Compound & Functional & Hirshfeld charge on the Sc in the product [e] & Hirshfeld charge on the Si in the product [e] \\
\hline
vapor-phase SiCl2 insertion into a bond of ScCl3 producing Sc(SiCl3)Cl2 & ωB97X-D3(BJ) & 0.49 & 0.21 \\